Calculated properties

near-interface Ga vacancy in a pseudomorphic Al0.25Ga0.75N/GaN(0001) heterostructure, 6.1 Å into the Al0.25Ga0.75N from interface 2, the N face, (000-1), of GaN against Al0.25Ga0.75N, at a site bonded to 4 N by DFT-HSE06 (remark: one site in one model; a metastable level; the defect moves or rebonds away from this site; includes a wider rearrangement of the stack; not converged with the cell's size; this method missed its lab check; includes rebonding) => vertical level above valence band of GaN (charge +3 to +2) 2.05 eV, relaxation energy after the vertical transition (charge +3 to +2) 1.08 eV, vertical level above valence band of GaN (charge +2 to +3) -0.17 eV, relaxation energy after the vertical transition (charge +2 to +3) 1.13 eV, mass-weighted displacement ΔQ between the charge states (+3/+2) 4.2 amu^½ Å
oxygen vacancy near the SiO2/GaN(1-100) interface, 5.4 Å into the amorphous SiO2 from interface 1, at a site bonded to 2 Si by DFT-HSE06 (remark: one site in one model; a metastable level; this method missed its lab check) => vertical level above valence band of GaN (charge +1 to 0) 2.21 eV, relaxation energy after the vertical transition (charge +1 to 0) 2.07 eV, mass-weighted displacement ΔQ between the charge states (+1/0) 2.3 amu^½ Å